Task: estimate the GGA-PBEsol result for Sc2NiPd (P4/mmm).
Answer: mean Fermi velocity ⟨vF⟩ 5.702 10⁵ m/s

Q: What does r2SCAN+rVV10+SOC give for La10CuAu (I4/mmm, no. 139)?
A: The V/N is 31.9 Å^3/atom.

Task: estimate the r²SCAN result for Na2MgSiS4 (I-42m, no. 121).
Answer: minimum optical phonon frequency ω_min at the Γ point (imaginary modes negative) 75.08 cm-1

Q: What does LDA give for LiAgIn2 (Fm-3m)?
A: The theoretical energy band gap is 0.00 eV.

Q: What does r²SCAN give for Nb3Al5 (Cmmm, no. 65)?
A: The bulk resistivity at room temperature is 25.0 micro-ohm cm.

Q: What does r²SCAN give for tetragonal LiInO2?
A: The V/N is 10.9 Å^3/atom.

Q: What does ωB97X give for CuHg2GaSe4 (I-4)?
A: The theoretical energy band gap is 4.48 eV.

Q: What does GGA-PBEsol give for Rb2NaBaF6 (Fm-3m, no. 225)?
A: The minimum optical phonon frequency ω_min at the Γ point (imaginary modes negative) is -90.96 cm-1.

Task: estimate the SG4 result for Ba2HfS2Se2 (I4/mmm) (+2.4% biaxial strain in the (001) plane).
Answer: E_strain 13.40 meV/atom and mean in-plane stress σ∥ (positive = tensile) 3.088 GPa

Q: What does LDA give for Zn3Ga2Se6 (R3, no. 146) (+2% strain along the [0001] axis, no transverse cell relaxation)?
A: The E_strain is 2.831 meV/atom and the stress along the uniaxial loading direction (positive for tension) is 2.229 GPa.

Q: What does GGA-PBEsol give for Au2AgCu (Immm)?
A: The incompressibility is 158 GPa.

Task: estimate the PET-OMat-S (machine-learned potential) result for TaNbV10 (C2/m).
Answer: V/N 14.3 Å^3/atom